DFT results

Si(CH<sub>3</sub>)<sub>3</sub>(OC(CH<sub>3</sub>)(CHC(CH<sub>3</sub>)(O)))* → Si(CH<sub>3</sub>)<sub>2</sub>(OC(CH<sub>3</sub>)(CHC(CH<sub>3</sub>)(O)))* + CH<sub>3</sub>* on the Pt(111) surface
functional: rev-vdW-DF2
Si–C distance in the transition state, breaking bond: 2.09 Å
abs(ν<sub>imag</sub>) at the TS, rigid slab: 157 cm⁻¹
net adsorbate charge at the transition state from Bader analysis: 0.22 e
ZPE difference between transition state and initial state: -0.06 eV